Computed values

4H-silicon carbide, cobalt incorporated on the silicon sublattice (Co_{Si}), on the hexagonal site of Si, net spin 1 μB at charge 0 and 2 μB at charge -1, in a metastable form at charge -1 by r²SCAN (remark: such energies were too low in their lab check) => vertical luminescence energy for conduction-band electron capture, initial defect charge 0 1.01 eV, vertical excitation energy from the defect level to the CBM, initial charge state -1 1.67 eV, vertical luminescence energy for valence-band hole capture, initial defect charge -1 0.94 eV, vertical excitation energy from the VBM to the defect level, initial charge state 0 1.60 eV
wurtzite gallium nitride (space group P6_3mc, hexagonal), platinum interstitial (Pt_{i}), net spin 0 μB at charge +4 and 1 μB at charge +3 by HSE06 (remark: one charge is never the lowest (negative U); such energies were too low in their lab check) => vertical luminescence energy for conduction-band electron capture, initial defect charge +4 2.03 eV, vertical excitation energy from the VBM to the defect level, initial charge state +4 1.18 eV
monoclinic hafnia (space group P2_1/c, monoclinic), palladium incorporated on the hafnium sublattice (Pd_{Hf}), net spin 1 μB at charge -1 and 0 μB at charge -2, in a metastable form at charge -2 by HISS (remark: a lower electronic state was found; the host also self-traps holes; such values missed their lab check) => vertical luminescence energy for valence-band hole capture, initial defect charge -2 2.65 eV, vertical excitation energy from the VBM to the defect level, initial charge state -1 5.01 eV
β-Si3N4 (space group P63/m), interstitial N, net spin 0 μB at charge +1 and 1 μB at charge 0 by DD-r²SCAN (remark: such values missed their lab check) => vertical luminescence energy for conduction-band electron capture, initial defect charge +1 4.18 eV, vertical excitation energy from the defect level to the CBM, initial charge state 0 6.43 eV, vertical luminescence energy for valence-band hole capture, initial defect charge 0 0.52 eV, vertical excitation energy from the VBM to the defect level, initial charge state +1 2.77 eV
low quartz (silica), silicon self-interstitial (Si_{i}), net spin 0 μB at charge +4 and 1 μB at charge +3, in a metastable form at charge +4 by HSE06 (remark: one charge is never the lowest (negative U); an unsure charge correction; such energies were too low in their lab check) => vertical luminescence energy for conduction-band electron capture, initial defect charge +4 3.86 eV, vertical excitation energy from the VBM to the defect level, initial charge state +4 3.96 eV
diamond-cubic germanium, fluorine interstitial next to a germanium vacancy (F_{i}–Va_{Ge}), net spin 1 μB at charge 0 and 2 μB at charge -1 by DD-r²SCAN (remark: the spin is unsure; such values missed their lab check) => vertical luminescence energy for conduction-band electron capture, initial defect charge 0 0.36 eV, vertical excitation energy from the defect level to the CBM, initial charge state -1 0.52 eV, vertical luminescence energy for valence-band hole capture, initial defect charge -1 0.19 eV, vertical excitation energy from the VBM to the defect level, initial charge state 0 0.34 eV
m-zirconium dioxide, vacant zirconium site (Va_{Zr}), net spin 1 μB at charge -1 and 0 μB at charge -2, in a metastable form at charge -1 by HISS (remark: one charge is never the lowest (negative U); the host also self-traps holes; such values missed their lab check) => vertical luminescence energy for valence-band hole capture, initial defect charge -2 0.86 eV, vertical excitation energy from the VBM to the defect level, initial charge state -1 4.31 eV
diamond cubic Si (space group Fd-3m), Se on Si's site next to interstitial O, net spin 0 μB at charge +2 and 1 μB at charge +1 by r²SCAN (remark: such energies were too low in their lab check) => vertical luminescence energy for conduction-band electron capture, initial defect charge +2 0.47 eV, vertical excitation energy from the defect level to the CBM, initial charge state +1 0.55 eV, vertical luminescence energy for valence-band hole capture, initial defect charge +1 0.23 eV, vertical excitation energy from the VBM to the defect level, initial charge state +2 0.31 eV
InGaZnO4 (space group P2/m), P on O's site, with its cations ordered, on the O site with 2 Ga + 2 Zn neighbours at a mean 2.03 Å, net spin 1 μB at charge +2 and 0 μB at charge +1 by r²SCAN (remark: one charge is never the lowest (negative U); such energies were too low in their lab check) => vertical luminescence energy for conduction-band electron capture, initial defect charge +2 0.47 eV, vertical excitation energy from the VBM to the defect level, initial charge state +2 1.32 eV
HZO (space group Pc, monoclinic), copper incorporated on the hafnium sublattice (Cu_{Hf}), net spin 4 μB at charge +1 and 3 μB at charge 0 by HSE06 (remark: one charge is never the lowest (negative U); the same atoms are lower as another defect; the spin is unsure; such energies were too low in their lab check) => vertical luminescence energy for conduction-band electron capture, initial defect charge +1 4.18 eV
β-gallium(III) oxide (space group C2/m, monoclinic), nitrogen interstitial (N_{i}), net spin 1 μB at charge 0 and 0 μB at charge -1, in a metastable form at charge 0 by HISS (remark: such values missed their lab check) => vertical luminescence energy for conduction-band electron capture, initial defect charge 0 0.29 eV, vertical excitation energy from the defect level to the CBM, initial charge state -1 3.80 eV
sapphire (aluminum oxide), calcium incorporated on the aluminum sublattice (Ca_{Al}), net spin 3 μB at charge +2 and 2 μB at charge +1 by HSE06 (remark: the spin is unsure; such energies were too low in their lab check) => vertical luminescence energy for conduction-band electron capture, initial defect charge +2 6.36 eV, vertical excitation energy from the VBM to the defect level, initial charge state +2 1.76 eV
zinc-blende SiGe (space group F-43m), vacancy of Ge, an ordered alloy, net spin 1 μB at charge -1 and 2 μB at charge -2 by HISS (remark: the same atoms are lower as another defect; the spin is unsure; a lower electronic state was found; such values missed their lab check) => vertical luminescence energy for conduction-band electron capture, initial defect charge -1 0.10 eV, vertical excitation energy from the defect level to the CBM, initial charge state -2 0.54 eV, vertical luminescence energy for valence-band hole capture, initial defect charge -2 0.81 eV, vertical excitation energy from the VBM to the defect level, initial charge state -1 1.25 eV
sinoite (disilicon dinitride oxide), vacant nitrogen site (Va_{N}), net spin 1 μB at charge 0 and 0 μB at charge -1 by HSE06 (remark: the same atoms are lower as another defect; such energies were too low in their lab check) => vertical luminescence energy for conduction-band electron capture, initial defect charge 0 1.73 eV, vertical excitation energy from the defect level to the CBM, initial charge state -1 4.23 eV, vertical luminescence energy for valence-band hole capture, initial defect charge -1 2.37 eV, vertical excitation energy from the VBM to the defect level, initial charge state 0 4.87 eV